Calculated properties

crystal	space group	case	functional	remark	distance from the Sr atom to its nearest neighbour, O (charge +4) [Å]	displacement of the Sr atom from the lattice site (charge +4) [Å]	distance from the Sr atom to its nearest neighbour, O (charge +3) [Å]	displacement of the Sr atom from the lattice site (charge +3) [Å]	distance from the Sr atom to its nearest neighbour, O (charge 0) [Å]	displacement of the Sr atom from the lattice site (charge 0) [Å]
α-quartz GeO₂	P3₁21	Sr substitutional on Ge (SrGe)	DD-RSH-CAM	this charge state isn't settled	2.49	1.82	2.30	1.16	2.42	1.44